N dangling bond (backed by three Si) near the interface of Si3N4 on Si(111), 5.2 Å into the amorphous Si3N4 from interface 1, total charge 0, reaction: N• + H2 → N-H + H; LC-ωPBE (remark: one path at one site in one model; not checked against measurements); energy of the transition state relative to the neutral passivated site alone and a free H atom 0.78 eV; energy of the final state relative to the neutral passivated site alone and a free H atom 0.22 eV
an As dangling bond (backed by two Ga and one Al) near the interface of Al2O3 on As-terminated GaAs(001), 1.0 Å into the GaAs from interface 2, the lower As-terminated (001) face of GaAs against Al2O3, total charge 0, reaction: among the atoms of As• + HF, a step that breaks As-H and Al-F and forms As-H and Al-F; r2SCAN meta-GGA (remark: one path at one site in one model; a more direct path may be much lower; an end point may not be fully relaxed; more than one step, with one saddle converged; not checked against measurements); energy of the transition state relative to the neutral passivated site alone and a free H atom -1.15 eV